Calculated properties

r2SCAN meta-GGA predicts that Cl at an interstitial site in amorphous In-Ga oxide (In:Ga = 1:1 at. ratio) (charge -1, as a chloride ion, with Cl bonded to In at 2.59 Å, In at 2.60 Å, In at 2.78 Å) (remark: a learned potential made the glass) has a maximum harmonic wavenumber ν̃_max of the defect atoms, host held fixed of 273 cm^-1 and a net charge on that Cl (Bader partitioning) of -0.69 e. RPBE+D4 predicts that H at the coincidence interface of Cu(111) with two sheets of graphene (one solute atom per 0.66 nm², matched at 12:13 surface cells, rotated by 16.1°, graphene strained by -1.5% and -1.5%) (remark: the same calculation in r2SCAN missed its lab check; an idealized interface, with no sites tried inside the graphene) has a Rice-Wang change in work of separation per solute atom, solute on the Cu fracture surface (negative if embrittling) of -0.13 eV.